Relaxed structures from a DFT study of a single Ag adatom on monolayer 1T-ZrS2

They can include metastable forms and reference structures, such as a clean host or a free molecule. Learned potentials proposed many of the starting structures, and made any amorphous part.

A clean slab (32 S and 16 Zr atoms), relaxed in r2SCAN+rVV10:
48
Lattice="14.7136 0 0 7.3568 12.7424 0 0 0 18.4" pbc="T T F"
S 3.678 2.124 2
S 7.357 2.124 2
S 11.035 2.124 2
S 14.714 2.124 2
S 5.518 5.309 2
S 9.196 5.309 2
S 12.874 5.309 2
S 16.553 5.309 2
S 7.357 8.495 2
S 11.035 8.495 2
S 14.714 8.495 2
S 18.392 8.495 2
S 9.196 11.681 2
S 12.874 11.681 2
S 16.553 11.681 2
S 20.231 11.681 2
Zr 0 0 3.44
Zr 3.678 0 3.44
Zr 7.357 0 3.44
Zr 11.035 0 3.44
Zr 1.839 3.186 3.44
Zr 5.518 3.186 3.44
Zr 9.196 3.186 3.44
Zr 12.874 3.186 3.44
Zr 3.678 6.371 3.44
Zr 7.357 6.371 3.44
Zr 11.035 6.371 3.44
Zr 14.714 6.371 3.44
Zr 5.518 9.557 3.44
Zr 9.196 9.557 3.44
Zr 12.874 9.557 3.44
Zr 16.553 9.557 3.44
S 1.839 1.062 4.881
S 5.518 1.062 4.881
S 9.196 1.062 4.881
S 12.874 1.062 4.881
S 3.678 4.247 4.881
S 7.357 4.247 4.881
S 11.035 4.247 4.881
S 14.714 4.247 4.881
S 5.518 7.433 4.881
S 9.196 7.433 4.881
S 12.874 7.433 4.881
S 16.553 7.433 4.881
S 7.357 10.619 4.881
S 11.035 10.619 4.881
S 14.714 10.619 4.881
S 18.392 10.619 4.881

A clean slab (32 S and 16 Zr atoms), relaxed in rev-vdW-DF2:
48
Lattice="14.658 0 0 7.329 12.6942 0 0 0 18.3304" pbc="T T F"
S 3.665 2.116 1.975
S 7.329 2.116 1.975
S 10.994 2.116 1.975
S 14.658 2.116 1.975
S 5.497 5.289 1.975
S 9.161 5.289 1.975
S 12.826 5.289 1.975
S 16.49 5.289 1.975
S 7.329 8.463 1.975
S 10.994 8.463 1.975
S 14.658 8.463 1.975
S 18.323 8.463 1.975
S 9.161 11.636 1.975
S 12.826 11.636 1.975
S 16.49 11.636 1.975
S 20.155 11.636 1.975
Zr 0 0 3.427
Zr 3.665 0 3.427
Zr 7.329 0 3.427
Zr 10.993 0 3.427
Zr 1.832 3.174 3.427
Zr 5.497 3.174 3.427
Zr 9.161 3.174 3.427
Zr 12.826 3.174 3.427
Zr 3.664 6.347 3.427
Zr 7.329 6.347 3.427
Zr 10.994 6.347 3.427
Zr 14.658 6.347 3.427
Zr 5.497 9.521 3.427
Zr 9.161 9.521 3.427
Zr 12.826 9.521 3.427
Zr 16.49 9.521 3.427
S 1.832 1.058 4.88
S 5.497 1.058 4.88
S 9.161 1.058 4.88
S 12.826 1.058 4.88
S 3.665 4.231 4.88
S 7.329 4.231 4.88
S 10.993 4.231 4.88
S 14.658 4.231 4.88
S 5.497 7.405 4.88
S 9.161 7.405 4.88
S 12.826 7.405 4.88
S 16.49 7.405 4.88
S 7.329 10.579 4.88
S 10.994 10.579 4.88
S 14.658 10.579 4.88
S 18.323 10.579 4.88

A clean slab (32 S and 16 Zr atoms), relaxed in PBEsol:
48
Lattice="14.5348 0 0 7.2674 12.5875 0 0 0 18.1764" pbc="T T F"
S 3.634 2.098 1.951
S 7.267 2.098 1.951
S 10.901 2.098 1.951
S 14.535 2.098 1.951
S 5.451 5.245 1.951
S 9.084 5.245 1.951
S 12.718 5.245 1.951
S 16.352 5.245 1.951
S 7.267 8.392 1.951
S 10.901 8.392 1.951
S 14.535 8.392 1.951
S 18.169 8.392 1.951
S 9.084 11.539 1.951
S 12.718 11.539 1.951
S 16.352 11.539 1.951
S 19.985 11.539 1.951
Zr 0 0 3.399
Zr 3.634 0 3.399
Zr 7.267 0 3.399
Zr 10.901 0 3.399
Zr 1.817 3.147 3.399
Zr 5.451 3.147 3.399
Zr 9.084 3.147 3.399
Zr 12.718 3.147 3.399
Zr 3.634 6.294 3.399
Zr 7.267 6.294 3.399
Zr 10.901 6.294 3.399
Zr 14.535 6.294 3.399
Zr 5.451 9.441 3.399
Zr 9.084 9.441 3.399
Zr 12.718 9.441 3.399
Zr 16.352 9.441 3.399
S 1.817 1.049 4.846
S 5.451 1.049 4.846
S 9.084 1.049 4.846
S 12.718 1.049 4.846
S 3.634 4.196 4.846
S 7.267 4.196 4.846
S 10.901 4.196 4.846
S 14.535 4.196 4.846
S 5.451 7.343 4.846
S 9.084 7.343 4.846
S 12.718 7.343 4.846
S 16.352 7.343 4.846
S 7.267 10.49 4.846
S 10.901 10.49 4.846
S 14.535 10.49 4.846
S 18.169 10.49 4.846
